KInCl₃F [P6̄]
functional: DFT-r2SCAN
mean atomic volume: 30.6 Å^3/atom

Sr-Mg-Ag compound SrMg₂Ag₃ [Cmmm]
functional: DFT-r2SCAN
mean atomic volume: 22.9 Å^3/atom

HfSiTe₄ [Cmc2₁]
functional: r²SCAN+rVV10
mean atomic volume: 29.0 Å^3/atom

GeIrSe [P2₁/c]
functional: r²SCAN+rVV10
mean atomic volume: 17.8 Å^3/atom

AgAl4 [P-3m1]
functional: DFT-PBEsol
mean atomic volume: 16.3 Å^3/atom

lithium lanthanum titanium oxide LiLaTi₂O₆ [Cmmm]
functional: DFT-r2SCAN
mean atomic volume: 11.8 Å^3/atom

Ba2AsCl [P3m1]
functional: r²SCAN+rVV10
mean atomic volume: 36.2 Å^3/atom

BaGe₃Te₄ [R3̄m]
functional: r²SCAN+rVV10
mean atomic volume: 30.1 Å^3/atom